gaseous Co(CO)(NO)(OH2), name: aqua(carbonyl)(nitrosyl)cobalt / ωB97M-V//ωB97X-D3(BJ) (remark: spin-contaminated) / Co 3d character of the added electron's orbital in the dissociated anion: 39 % / C 2p character of the added electron's orbital in the dissociated anion: 22 % / O 2p character of the added electron's orbital in the dissociated anion: 18 % / N 2p character of the added electron's orbital in the dissociated anion: 15 % / contribution from outside the free atoms' occupied shells to the added electron's orbital in the fragmented anion: 5 % / r<sub>rms</sub> of the excess-electron orbital (fragmented anion): 1.8 Å